DFT results

Crystal  Space group  Case  Method  Mean atomic volume [Å^3/atom]
LiSeS7  Cm, #8  -  r2SCAN+D3(BJ)  21.1
TaHfC2  R3m  -  DFT-r2SCAN  12.0
intermetallic TiPdPtIn  F-43m, #216  -  r2SCAN+D3(BJ)-ATM+SOC  16.3
NbHf2Se2Te4  P3m1, #156  +0.5% [11-20] uniaxial strain  HSE06+D3(BJ)  25.1
Nb2VRh  P4/mmm  -  DFT (LDA)  15.1
BePbSb2 (beryllium lead antimonide)  I-42d, #122  -1% isotropic strain within the (100) plane  HSEsol  27.9
WVC2 (tungsten vanadium carbide)  P-6, #174  -  r2SCAN+SOC  10.6
Pd4S (palladium sulfide)  P-421c, #114  +1.2% [100] uniaxial strain  DFT-r2SCAN  14.9